r²SCAN+rVV10 predicts that layered hexagonal (held flat) Al0.67Sc0.33N with Ti on 18.8% of the cation sites and compensating vacancies on 6.25% of the cation sites (stress-free, one quasi-random Al20Sc16Ti9N48 cell) has an effective coordination number (ECN) of Al of 4.4, a d_mean(Al), bond length of 1.973 angstrom, an effective coordination number (ECN) of Sc of 4.7, a d_mean(Sc), bond length of 2.112 angstrom, an effective coordination number (ECN) of Ti of 4.6 and a d_mean(Ti), bond length of 1.981 angstrom.

rev-vdW-DF2 on r²SCAN+rVV10 geometries predicts that one HCl molecule in amorphous Si36O75H6 cell representing SiO2 with one OH per six silicon atoms (remark: not checked against measurements; the glass is a bond-switching model) has a median over 5 cells of the minimum solution energy (relative to the free gas, negative if bound) of -0.40 eV.

transition-state theory on optB88-vdW//r²SCAN+rVV10 gives the reaction Hf(NMe2)4 → Hf(NMe2)3* + NMe2* (Hf(NMe2)4 = tetrakis(dimethylamido)hafnium) at a full inhibitor layer of HCOOH (bound by HCOOH → CHO2* + ½ H2; 7.6 per nm²) on bare (0001) face of ruthenium (1.57 nm² slab cell, gas phase at 10 Pa) (remark: not checked against measurements; from a constrained structure, not a true saddle; the final products' energy is unknown; the inhibitors move aside, over an unknown barrier; with estimated vibrations) a log10 of the net rate per site in s⁻¹ at 150 °C, for this reaction in the absence of competing ones of -53.4, a log10 of the net rate per site in s⁻¹ at 250 °C, for this reaction in the absence of competing ones of -44.5 and a log10 of the net rate per site in s⁻¹ at 350 °C, for this reaction in the absence of competing ones of -38.4.

ωB97M-V without VV10//ωB97X-D3(BJ) gives gaseous Cu(acac)(SMe2) (name: (acetylacetonato)(dimethyl sulfide)copper) a permanent electric dipole moment of 3.41 D.

optB88-vdW//r²SCAN+rVV10 gives the reaction [C4H12NSi]* + Ru(tmm)(CO)3 → [C4H12NSi]Ru(tmm)(CO)2* + CO (Ru(tmm)(CO)3 = tricarbonyl(trimethylenemethane)ruthenium) at a full inhibitor layer of bis(dimethylamino)dimethylsilane (bound by SiMe2(NMe2)2 + H* → SiC4H12N* + C2H7N; 1.4 per nm²) on OH-covered Cu2O(100) (5.6 bridging OH per nm²), a model for native Cu oxide (surface cell area 1.43 nm²) (remark: not checked against measurements; an unconfirmed saddle) an energy of the transition state with respect to the separated reactants of 1.33 eV and a ΔE‡ (from the adsorbed state) of 2.09 eV.

r²SCAN-D4/SMD//B3LYP-D4 predicts that the aqueous reaction NH2OH + SiF(OH)2(OSiH3) → SiF(OH)2(ONH2) + SiH3(OH) (undissociated molecules at 1 mol/L in pure water, no explicit solvent) (remark: checked against only a few measurements) has a free-energy change ΔG from reactants to products at 25 °C of 17.4 kJ/mol.

DFT-PBEsol gives the Cu vacancy on Al/Cu-terminated D513 Cu2Al3(11-20) (bulk-terminated surface) (remark: not checked against measurements; this ideal face wouldn't be stable in equilibrium) an E_f,eff (300 °C, stoichiometric bulk reference) of 0.44 eV.

ωB97X-D3(BJ) gives gaseous SiCl2(OH)2⁻ (doublet, anion of: dichlorodihydroxysilane) a zero-point vibrational energy of 0.863 eV, a lowest harmonic vibrational frequency of 104 cm-1 and a maximum harmonic wavenumber ν̃_max of 3864 cm-1.

r²SCAN+rVV10 predicts that a free-standing (-101) film of 8 cation layers cut from monoclinic (P21/c) HfO2 (bare) (remark: not checked against measurements) has an average surface M–O_2c bond length of 2.01 angstrom, an average Bader charge on surface O atoms bonded to 2 cations of -1.27 e, an average surface M–O_3c bond length of 2.11 angstrom and an average Bader charge on surface O atoms bonded to 3 cations of -1.30 e.

r²SCAN-D4//ωB97X-D3(BJ) gives the gas-phase dissociation ZnH(OH) → Zn(OH) + H (remark: not checked against measurements) a BDE(0 K) of 3.40 eV.

rev-vdW-DF2 gives the reaction Mo(N(CH3)2)2* + H* → Mo(N(CH3)2)* + HN(CH3)2* on Mo(110) (remark: this method puts whole depositions too far uphill) a reaction energy E_rxn, non-interacting separate adsorbates of 1.32 eV.

RPBE at r²SCAN's lattice predicts that the Li_Ga–Ge_Ga pair in alpha-gallium nitride (q = -1, point group Cs) has an average distance between the defect Li atom and 4 neighboring N atoms of 2.003 angstrom.